Simulation summary

At the PBEsol level, ReC2 (space group P6_3/mmc, no. 194) shows a density of 12.23 g/cm³, a mean distance to the nearest neighbour of 2.116 Å, a lattice constant a of 3.138 Å, a lattice constant c of 6.698 Å and a mean distance from the C site to its 3 nearest neighbours of 2.116 Å.
According to rev-vdW-DF2, V2SnCGe2 (space group P3m1, no. 156) has a density of 6.116 g/cm³, a mean distance to the nearest neighbour of 2.260 Å, a lattice constant a of 3.031 Å, a lattice constant c of 12.90 Å and a mean distance from the V site to its first shell of neighbours of 2.292 Å.
According to PBE, WTa3O8 (space group Cmmm) has a density of 9.983 g/cm³, a mean distance to the nearest neighbour of 2.017 Å, a lattice constant a of 7.049 Å, a lattice constant b of 7.084 Å, a lattice constant c of 5.694 Å and a mean distance from the Ta site to its 6 nearest neighbours of 2.064 Å.
At the PBE level, CrW3O12 (space group Pmm2, no. 25) shows a density of 5.902 g/cm³, a mean distance to the nearest neighbour of 1.788 Å, a lattice constant a of 5.254 Å, a lattice constant b of 10.53 Å, a lattice constant c of 4.048 Å and a mean distance from the Cr site to its 5 nearest neighbours of 1.763 Å.
According to PBEsol, Sn5Ge3 (space group P-43m, no. 215) (-1.2% biaxial strain in the (001) plane) has a density of 5.664 g/cm³, a mean distance to the nearest neighbour of 2.670 Å, a shortest distance from Sn to its first shell of neighbours of 2.656 Å, a longest distance from Sn to its first shell of neighbours of 2.768 Å and a strain normal to the (001) plane of 1.154 %.
According to PBE, AuAg (space group P-6m2) has a density of 14.18 g/cm³, a mean distance to the nearest neighbour of 2.913 Å, a lattice constant a of 2.913 Å, a lattice constant c of 4.856 Å and a shortest distance from Au to another atom of 2.913 Å.
According to PBE, HfVCN (space group R3m, no. 160) has a density of 10.09 g/cm³, a mean distance to the nearest neighbour of 2.159 Å, a lattice constant a of 3.108 Å, a lattice constant c of 15.09 Å and a mean distance from the V site to its 6 nearest neighbours of 2.145 Å.
According to PBEsol, Eu2SeTe (space group P4/mmm, no. 123) has a density of 7.161 g/cm³, a mean distance to the nearest neighbour of 3.092 Å, a lattice constant a of 4.373 Å, a lattice constant c of 6.189 Å and a mean distance from the Eu site to its 6 nearest neighbours of 3.093 Å.
Experimentally, ZnS (wurtzite 2H, P63mc) has a density of 4.09 g/cm³ (X-ray density). At the r2SCAN level, rock salt zinc(II) sulfide shows a density of 4.986 g/cm³, a mean distance to the nearest neighbour of 2.532 Å, a lattice constant a of 5.063 Å and a mean distance from the S site to its 6 nearest neighbours of 2.532 Å.
Experimentally, SnAs (Fm-3m) has a = 5.716 Å (B1). At the r2SCAN level, rock salt tin monoarsenide shows a density of 6.758 g/cm³, a mean distance to the nearest neighbour of 2.876 Å, a lattice constant a of 5.752 Å and a mean distance from the As site to its 6 nearest neighbours of 2.876 Å.
According to r2SCAN, PbSnBa2O6 (space group P4/mmm, no. 123) has a density of 7.740 g/cm³, a mean distance to the nearest neighbour of 2.252 Å, a lattice constant a of 4.210 Å, a lattice constant c of 8.433 Å and a mean distance from the Sn site to its 4 nearest neighbours of 2.070 Å.
According to PBE, HfGeSi (space group Fdd2, no. 43) has a density of 9.059 g/cm³, a mean distance to the nearest neighbour of 2.686 Å, a lattice constant a of 5.154 Å, a lattice constant b of 9.053 Å, a lattice constant c of 8.775 Å and a mean distance from the Hf site to its 10 nearest neighbours of 2.861 Å.
When Rb2SnCl6 (Fm-3m) is measured, a = 10.12 Å (K2PtCl6 type (J11)). At the r2SCAN level, vacancy-ordered double perovskite Rb2SnCl6 (space group Fm-3m) shows a density of 3.177 g/cm³, a mean distance to the nearest neighbour of 2.702 Å, a lattice constant a of 10.16 Å and a mean distance from the Cl site to its first shell of neighbours of 2.447 Å.
According to r2SCAN, TaRuCN (space group P-6) has a density of 11.41 g/cm³, a mean distance to the nearest neighbour of 2.044 Å, a lattice constant a of 5.165 Å, a lattice constant c of 5.821 Å and a mean distance from the Ru site to its first shell of neighbours of 2.115 Å.
According to PBE, LiNaBr2 (space group P4/mmm) has a density of 3.292 g/cm³, a mean distance to the nearest neighbour of 3.136 Å, a lattice constant a of 3.627 Å, a lattice constant c of 21.82 Å and a mean distance from the Na site to its first shell of neighbours of 3.362 Å.
According to PBEsol, AlYLu2O6 (space group R32) has a density of 7.197 g/cm³, a mean distance to the nearest neighbour of 1.971 Å, a lattice constant a of 5.543 Å, a lattice constant c of 14.61 Å and a mean distance from the Al site to its 3 nearest neighbours of 1.772 Å.